{"compound": "HfSi2", "space_group": "Cmcm", "system": "stoichiometric crystal", "method": "r²SCAN + transition-state theory with r²SCAN vibrations", "remark": "this method missed its lab check on diffusion in compounds; a lower path may exist", "E_a of the net-transport (non-tracer) diffusivity of Hf along a at 300 °C [eV]": 4.04, "log10 of the mass-transport (non-tracer) diffusion coefficient of Hf along the a axis in cm²/s at 100 °C": -55.4, "log10 of the mass-transport (non-tracer) diffusion coefficient of Hf along the a axis in cm²/s at 300 °C": -36.3, "log10 of the mass-transport (non-tracer) diffusion coefficient of Hf along the a axis in cm²/s at 400 °C": -31.1, "frequency factor D_0 for net Hf transport along a (not the tracer value) [cm²/s]": 0.1, "activation volume for net-transport (non-tracer) diffusion of Hf along the a axis [atomic volumes]": 1.52}